With DFT-LDA, we obtain for Nb$_4$CuTe$_8$ [F$\bar{4}$3m] (on the lattice of V4CuTe8) a calculated band-gap energy of 0.0 eV.

Calculations on WCu6Al5 [Cmmm] with DFT (PBEsol) yield a formation energy per atom of -0.1 eV atom⁻¹.

With rSCAN, we obtain for SrRh6Sn3As [P-6m2] an electronic density of states near the Fermi level (within about 0.4 eV) of 0.425 states/eV per atom.

With PBEsol+DMFT, we obtain for Cr$_3$Ge [Fm$\bar{3}$m] (+1% biaxial strain in the (111) plane) a long-time d-shell moment in the paramagnet (maximum over sites) of 0.669 μB, a largest instantaneous d-shell magnetic moment of 2.131 μB and a quasiparticle mass renormalization of 1.645.

Calculations on SrAg$_3$Al$_2$ [P6/mmm] (+1.5% uniaxial strain along [0001]) with MACE-MPA-0 (machine-learned potential) yield a strain energy of 1.035 meV atom⁻¹ and a uniaxial stress (tension positive) of 1.036 GPa.

With TASK, we obtain for CoPt6Ni5 [Cmmm] an electronic density of states near the Fermi level (within about 0.4 eV) of 1.011 states/eV per atom, a spin polarisation near the Fermi level of -69.02 % and a highest spin moment of any atom of 2.325 μB.

Calculations on Ta$_2$Ag$_2$C [R$\bar{3}$m] with SevenNet-l3i5 (machine-learned potential) yield a second-order elastic constant C$_{11}$ of 174.4 GPa, a second-order elastic constant C$_{12}$ of 112.4 GPa, a second-order elastic constant C$_{13}$ of 129.5 GPa, a second-order elastic constant C$_{33}$ of 228.2 GPa and a second-order elastic constant C$_{44}$ of -37.06 GPa.

Calculations on Ru$_3$Co [Imm2] with r2SCAN meta-GGA yield a net magnetization of 0.3 μ_B/atom.

Calculations on Pt$_5$S [C2/m] with DFT (PBEsol) yield an average Pt-site bond length (first coordination sphere) of 2.881 Å.

With r2SCAN meta-GGA, we obtain for LaHgPb [P6$_3$mc] a unit-cell edge length a of 5.166 Å, a c of 7.571 Å, a D$_{calc}$ of 10.37 g/cm^3 and a mean nearest-neighbor separation of 3.131 Å.

With DFT-LDA, we obtain for SrPd$_3$Cu$_2$ [P6/mmm] an electronic density of states near the Fermi level (within about 0.2 eV) of 0.475 states/eV per atom.

Calculations on Fe$_2$Sb$_3$ [R$\bar{3}$c] (+0.75% biaxial strain in the (0001) plane) with SevenNet-0 (machine-learned potential) (remark: doubtful: it relaxed to a cell whose proportions differ from the given one's by over 8%) yield a strain energy of 0.478 meV atom⁻¹ and a mean in-plane normal stress in the tension-positive convention of 0.520 GPa.

With DFT (PBEsol), we obtain for Ca$_2$HfFeO$_6$ [Fm$\bar{3}$m] an incompressibility of 194 GPa.

Calculations on BaSrIn$_4$O$_8$ [Pm] (at 12 GPa) with r2SCAN meta-GGA yield a unit-cell edge length a of 6.185 Å, a unit cell dimension b of 4.200 Å, a c of 7.722 Å, a D$_{calc}$ of 6.857 g/cm^3, a mean nearest-neighbor separation of 2.177 Å and a shortest center-to-vertex distance in the O coordination polyhedron of 2.111 Å.

With PET-OMat-S (machine-learned potential), we obtain for PdPt$_2$SbTe [P2$_1$/m] an atomic volume of 21 Å³ per atom.

Calculations on ScP [P63/mmc] with r2SCAN meta-GGA yield a second-order elastic constant C$_{33}$ of 240.6 GPa, a second-order elastic constant C$_{44}$ of 76.88 GPa, a ν$_H$ of 0.222, a longitudinal acoustic velocity (polycrystalline average) of 7.727 km s⁻¹, an aggregate shear-wave velocity V$_S$ of 4.620 km s⁻¹ and an elastic Debye temperature θ$_D$ of 565.7 K.